Simulation summary

Cu1 Rb2 S4 Ta1 (Fddd, No. 70) / r²SCAN+rVV10 / vibrational free energy at 50 K: 31 meV/atom / vibrational free energy at 100 K: 25 meV/atom / vibrational free energy at 200 K: 2 meV/atom / vibrational free energy at 298 K: -32 meV/atom / vibrational free energy at 600 K: -179 meV/atom / vibrational free energy at 1000 K: -431 meV/atom
Ba4LuRe2O12 (R-3m) / r2SCAN / vibrational free energy at 50 K: 54 meV/atom / vibrational free energy at 100 K: 51 meV/atom / vibrational free energy at 200 K: 37 meV/atom / vibrational free energy at 298 K: 15 meV/atom / vibrational free energy at 600 K: -92 meV/atom / vibrational free energy at 1000 K: -290 meV/atom
SrAgBiSe3 (P21/m) / r²SCAN+rVV10 / vibrational free energy at 50 K: 18 meV/atom / vibrational free energy at 100 K: 10 meV/atom / vibrational free energy at 200 K: -19 meV/atom / vibrational free energy at 298 K: -60 meV/atom / vibrational free energy at 600 K: -231 meV/atom / vibrational free energy at 1000 K: -518 meV/atom
calcium copper arsenate hydroxide (CaCu(AsO4)(OH)) (P212121, No. 19) / r2SCAN / vibrational free energy at 50 K: 96 meV/atom / vibrational free energy at 100 K: 95 meV/atom / vibrational free energy at 200 K: 86 meV/atom / vibrational free energy at 298 K: 71 meV/atom / vibrational free energy at 600 K: -8 meV/atom / vibrational free energy at 1000 K: -165 meV/atom
F4 Mn1 V1 (Cmmm, No. 65) / r²SCAN+U / vibrational free energy at 50 K: 49 meV/atom / vibrational free energy at 100 K: 47 meV/atom / vibrational free energy at 200 K: 35 meV/atom / vibrational free energy at 298 K: 14 meV/atom / vibrational free energy at 600 K: -89 meV/atom / vibrational free energy at 1000 K: -283 meV/atom
Co2P-type MnFeP / r2SCAN / vibrational free energy at 50 K: 50 meV/atom / vibrational free energy at 100 K: 48 meV/atom / vibrational free energy at 200 K: 38 meV/atom / vibrational free energy at 298 K: 19 meV/atom / vibrational free energy at 600 K: -79 meV/atom / vibrational free energy at 1000 K: -267 meV/atom
Pd2Al (Pnma) / r2SCAN / vibrational free energy at 50 K: 33 meV/atom / vibrational free energy at 100 K: 29 meV/atom / vibrational free energy at 200 K: 11 meV/atom / vibrational free energy at 298 K: -18 meV/atom / vibrational free energy at 600 K: -148 meV/atom / vibrational free energy at 1000 K: -381 meV/atom
BaGa2Te4 (P4/nbm) / r²SCAN+rVV10 / vibrational free energy at 50 K: 19 meV/atom / vibrational free energy at 100 K: 12 meV/atom / vibrational free energy at 200 K: -17 meV/atom / vibrational free energy at 298 K: -58 meV/atom / vibrational free energy at 600 K: -227 meV/atom / vibrational free energy at 1000 K: -511 meV/atom
Co1 Ge2 La1 (Cmcm, No. 63) / r2SCAN / vibrational free energy at 50 K: 27 meV/atom / vibrational free energy at 100 K: 23 meV/atom / vibrational free energy at 200 K: 2 meV/atom / vibrational free energy at 298 K: -30 meV/atom / vibrational free energy at 600 K: -171 meV/atom / vibrational free energy at 1000 K: -418 meV/atom
Sn2WO5 (P21/c) / r²SCAN+rVV10 / vibrational free energy at 50 K: 60 meV/atom / vibrational free energy at 100 K: 57 meV/atom / vibrational free energy at 200 K: 44 meV/atom / vibrational free energy at 298 K: 22 meV/atom / vibrational free energy at 600 K: -81 meV/atom / vibrational free energy at 1000 K: -273 meV/atom
Ba2FeUO6 (Fm-3m) / r²SCAN+U / vibrational free energy at 50 K: 49 meV/atom / vibrational free energy at 100 K: 46 meV/atom / vibrational free energy at 200 K: 33 meV/atom / vibrational free energy at 298 K: 10 meV/atom / vibrational free energy at 600 K: -99 meV/atom / vibrational free energy at 1000 K: -301 meV/atom
Al2 Ga1 O6 Sc1 (C2/c, No. 15) / r2SCAN / vibrational free energy at 50 K: 81 meV/atom / vibrational free energy at 100 K: 81 meV/atom / vibrational free energy at 200 K: 75 meV/atom / vibrational free energy at 298 K: 63 meV/atom / vibrational free energy at 600 K: -6 meV/atom / vibrational free energy at 1000 K: -151 meV/atom
Ba1 Nd2 O4 (Pnma, No. 62) / r2SCAN / vibrational free energy at 50 K: 45 meV/atom / vibrational free energy at 100 K: 42 meV/atom / vibrational free energy at 200 K: 28 meV/atom / vibrational free energy at 298 K: 4 meV/atom / vibrational free energy at 600 K: -108 meV/atom / vibrational free energy at 1000 K: -316 meV/atom
Ca3Cu2Zn2As4 (P-3m1) / r2SCAN / vibrational free energy at 50 K: 28 meV/atom / vibrational free energy at 100 K: 24 meV/atom / vibrational free energy at 200 K: 4 meV/atom / vibrational free energy at 298 K: -27 meV/atom / vibrational free energy at 600 K: -166 meV/atom / vibrational free energy at 1000 K: -410 meV/atom
Nb3Al2N (P4132) / r2SCAN / vibrational free energy at 50 K: 52 meV/atom / vibrational free energy at 100 K: 51 meV/atom / vibrational free energy at 200 K: 41 meV/atom / vibrational free energy at 298 K: 22 meV/atom / vibrational free energy at 600 K: -74 meV/atom / vibrational free energy at 1000 K: -259 meV/atom
B1 N3 Sr3 (P4/mmm, No. 123) / r2SCAN / vibrational free energy at 50 K: 64 meV/atom / vibrational free energy at 100 K: 62 meV/atom / vibrational free energy at 200 K: 48 meV/atom / vibrational free energy at 298 K: 26 meV/atom / vibrational free energy at 600 K: -79 meV/atom / vibrational free energy at 1000 K: -272 meV/atom
K5Pr4Si4O16F (I-4) / r2SCAN / vibrational free energy at 50 K: 69 meV/atom / vibrational free energy at 100 K: 67 meV/atom / vibrational free energy at 200 K: 57 meV/atom / vibrational free energy at 298 K: 39 meV/atom / vibrational free energy at 600 K: -52 meV/atom / vibrational free energy at 1000 K: -227 meV/atom
Cs1 S2 Tm1 (R-3m, No. 166) / r²SCAN+rVV10 / vibrational free energy at 50 K: 28 meV/atom / vibrational free energy at 100 K: 23 meV/atom / vibrational free energy at 200 K: 0.0 meV/atom / vibrational free energy at 298 K: -33 meV/atom / vibrational free energy at 600 K: -178 meV/atom / vibrational free energy at 1000 K: -430 meV/atom
In4 Mg1 Se8 Sn1 (R3m, No. 160) / r²SCAN+rVV10 / vibrational free energy at 50 K: 22 meV/atom / vibrational free energy at 100 K: 16 meV/atom / vibrational free energy at 200 K: -10 meV/atom / vibrational free energy at 298 K: -48 meV/atom / vibrational free energy at 600 K: -206 meV/atom / vibrational free energy at 1000 K: -477 meV/atom
P2 S6 Tl2 (Immm, No. 71) / r2SCAN / vibrational free energy at 50 K: 39 meV/atom / vibrational free energy at 100 K: 32 meV/atom / vibrational free energy at 200 K: 7 meV/atom / vibrational free energy at 298 K: -27 meV/atom / vibrational free energy at 600 K: -172 meV/atom / vibrational free energy at 1000 K: -423 meV/atom
NiGeSe3 (C2/m) / r²SCAN+rVV10 / vibrational free energy at 50 K: 31 meV/atom / vibrational free energy at 100 K: 27 meV/atom / vibrational free energy at 200 K: 6 meV/atom / vibrational free energy at 298 K: -25 meV/atom / vibrational free energy at 600 K: -162 meV/atom / vibrational free energy at 1000 K: -404 meV/atom
CaFe3O5 (Cmcm) / r²SCAN+U / vibrational free energy at 50 K: 61 meV/atom / vibrational free energy at 100 K: 60 meV/atom / vibrational free energy at 200 K: 51 meV/atom / vibrational free energy at 298 K: 36 meV/atom / vibrational free energy at 600 K: -51 meV/atom / vibrational free energy at 1000 K: -222 meV/atom
MgZn2O3 (Imm2) / r2SCAN / vibrational free energy at 50 K: 65 meV/atom / vibrational free energy at 100 K: 63 meV/atom / vibrational free energy at 200 K: 54 meV/atom / vibrational free energy at 298 K: 38 meV/atom / vibrational free energy at 600 K: -49 meV/atom / vibrational free energy at 1000 K: -220 meV/atom
dimolybdenum carbide (Mo2C) (Pnnm, No. 58) / r2SCAN / vibrational free energy at 50 K: 61 meV/atom / vibrational free energy at 100 K: 59 meV/atom / vibrational free energy at 200 K: 49 meV/atom / vibrational free energy at 298 K: 30 meV/atom / vibrational free energy at 600 K: -64 meV/atom / vibrational free energy at 1000 K: -244 meV/atom